Calculations on a free-standing 2D crystal of H1 Se2 V1 in R3m, No. 160 (thickness of 3 layers) with r2SCAN+D3(BJ) yield a calculated band gap of 1.09 eV.
With rMS-RPBEl, we obtain for Ba1 Mn1 P2 Ru1(1 0 0) in I-4m2, No. 119 (slab thickness = 5.8 Å) a calculated band gap of 0.00 eV.
With PBEsol, we obtain for Cu2 Mg1 Se2(11-20) in R-3m, No. 166 (slab thickness = 3.9 Å) a calculated band gap of 1.45 eV.
Calculations on the (110) surface of TaNb2W3 in P4/mmm (9.1 Å film) with optPBE-vdW yield a calculated band gap of 0.00 eV.
Calculations on Co2 Cu1 Ru1(1 0 0) in I-4m2, No. 119 (slab thickness = 5.3 Å) with HSE06 yield a calculated band gap of 0.00 eV.
Calculations on Hf1 Ru1 Sc4(1 1 0) in P4/mmm, No. 123 (slab thickness = 4.5 Å) with PBEsol yield a calculated band gap of 0.00 eV.
With HSE06, we obtain for SrFeO2Cl in C2/m (remark: not the ground state) a calculated band gap of 2.75 eV.
Calculations on Ca1 Hg1 Sn1(10-10) in P6<sub>3</sub>mc, No. 186 (slab thickness = 8.3 Å) with HSE06 yield a calculated band gap of 0.00 eV.